Computed values

With ωB97X, we obtain for Li4Hf3TiRh4Pb4 (P-43m) (remark: doubtful: it includes the strain energy of another functional's geometry) an alloy formation enthalpy from the F-43m parent compounds LiHfRhPb and LiTiRhPb of 2.601 meV/atom.